Calculated properties

* hydroxylated m-ZrO$_{2}$(-111) surface (4.5 bridging OH/nm²), reaction HfCp2Cl2 → Hf(C5H5)2Cl* + Cl* (HfCp2Cl2 = dichlorobis(cyclopentadienyl)hafnium), surface cell area 1.33 nm²: ωB97M-V//r2SCAN+rVV10 (remark: r2SCAN+rVV10 missed its lab check on barriers; includes a rearrangement of the surface) activation energy E$_{a}$ referenced to the adsorbed state 0.05 eV
* elementary step SiI$_{4}$* + * → SiI$_{3}$* + I* on NbSi$_{2}$(10-12) with Si termination: rev-vdW-DF2 (remark: it probably has a faster way to split) r(Si···I) of the scissile bond in the transition structure 2.84 Å, ν$_{imag}$ of the transition state (magnitude, slab frozen) 22 1/cm, net Bader charge of the adsorbate at the transition state -0.38 e, change in forward activation energy on including zero-point energy -0.01 eV
* gaseous MoCp(OH)⁺, quartet, cation of: (cyclopentadienyl)(hydroxo)molybdenum: ωB97X-D3(BJ) minimum center–ligand bond length r(Mo–C) 2.295 Å, longest Mo–C distance from the central atom to a ligand 2.302 Å, internuclear separation R(Mo–O) 1.829 Å, Cp(centroid)–Mo–O 179 °
* polar orthorhombic (Pca21) ZrO2 with La on 6.25% of the cation sites and compensating vacancies on 1.56% of the O sites, stress-free, one quasi-random Zr30La2O63 cell, single domain, axis 1 the long one and 3 along the polarization as counted from fluorite: r2SCAN+rVV10 (remark: not checked against measurements) stiffness matrix element C44 82 GPa, stiffness matrix element C55 77 GPa, stiffness matrix element C66 107 GPa
* O-deficient monoclinic Hf$_{0.25}$Zr$_{0.75}$O$_{2}$ (P21/c) with 4.69% of O sites vacant and uncompensated, zero stress, one Zr$_{24}$Hf$_{8}$O$_{61}$ special quasirandom structure (SQS): LDA (remark: not checked against measurements) mean static dielectric constant at fixed strain 19.8, average high-frequency dielectric constant ε$_{∞}$ 6.33, smallest principal value of ε$_{r}$^S (static) 15.7, intermediate principal component of the static permittivity tensor (clamped) 20.8, largest principal static ε$_{r}$ at constant strain 22.8
* the aqueous cleavage of the Si-N bond of Si(NH2)-NH at a corner of the cage Si4(NH)6, whose other corners bear H (a cluster model of silicon nitride) by water, 3 further explicit waters, in pure water, an alternative to the lowest path found, direct path with no adduct: r2SCAN-D4/SMD//B3LYP-D4 (remark: this method missed its lab check; ωB97M-V's Si-N barriers are far below those from measured etch rates) overall free-energy barrier ΔG‡ (25 °C, largest climb from the reactants or any earlier minimum) 74.6 kJ mol⁻¹
* protonolysis reaction WF$_{6}$(g) + N$_{2}$H$_{4}$(g) → W(NH$_{2}$NH)F$_{5}$(g) + HF(g): ωB97M-V//ωB97X-D3(BJ) (remark: this method missed its lab check on transition metals' reaction enthalpies) enthalpy change from reactants to products at 298 K 10.3 kJ mol⁻¹, Δ$_{r}$G(100 °C, 1 bar) 12.9 kJ mol⁻¹, Δ$_{r}$G(200 °C, 1 bar) 13.5 kJ mol⁻¹, Δ$_{r}$G(300 °C, 1 bar) 13.8 kJ mol⁻¹, Δ$_{r}$G(400 °C, 1 bar) 14.0 kJ mol⁻¹
* transition state of the gas-phase ligand exchange WCl6 + SiH3N(CH3)2 → W(N(CH3)2)Cl5 + SiH3Cl, singlet pathway: ωB97X-D3(BJ) distance between the W and Cl atoms of the bond being broken 2.69 Å, W–Cl Mayer BO (bond being broken) 0.47, distance between the Si and N atoms of the bond being broken 2.28 Å, Si–N Mayer BO (bond being broken) 0.34, distance between the W and N atoms of the bond being made 2.16 Å, Mayer bond order of the incipient W···N bond 0.73
* Nb(110) with a terrace Cl density of 4.9 per nm², etch step *NbCl3 + *Cl → NbCl4(g) (the Nb is an adatom, and takes Cl from the terrace), 1.23 nm² supercell: RPBE//r2SCAN+rVV10 (remark: not checked against measurements) reaction energy to the adsorbed products, before desorption 0.43 eV, reaction energy to the adsorbed product in its lowest form found -0.05 eV
* CuZrGe (#62), after r2SCAN structural relaxation, unit cell with b < a < c: LAK ⟨v$_{F}$⟩ 4.12 ×10⁵ m/s
* Pt adatom on W(110): r2SCAN+rVV10 (remark: this method missed its lab check on metal adatoms) E$_{ads}$ (vs. isolated atom, negative = bound) -6.948 eV
* β-Si$_{3}$N$_{4}$(0001) with NH$_{2}$ and NH coverages of 6.0 and 6.0 nm⁻², gain peak (mostly the scissor of NH2 bonded to Si) in the infrared difference spectrum (after less before, reacting groups only, field normal to the surface, 20 cm-1 line width) of the step N-H* + Hf(NEtMe)4 → N-Hf(NEtMe)3* + HNEtMe, 1.5 nm² surface cell: r2SCAN+rVV10 (remark: such values missed their lab check in r2SCAN+rVV10; the product may have lower forms) harm. freq. 1561 1/cm